Computed values

We ran r²SCAN on Li2TiWN4 in Pc and found that its bulk modulus B is 78 GPa. When Y2ZrN3 in C2/m is calculated with r²SCAN, the bulk modulus B is 200 GPa.